- monoclinic Hf2Se3 (Cc, No. 9): DFT (r2SCAN) r²SCAN fraction of the positive part of CTE(300 K) compensated by modes with γi < 0 0.00 %, mean linear thermal expansion coefficient at 300 K within the full quasi-harmonic approximation (r2SCAN) 10.8 ×10⁻⁶ K⁻¹, thermal expansion mismatch (r2SCAN mean αL at 300 K vs. 21 × 10⁻⁶/K) 10.7 ×10⁻⁶ K⁻¹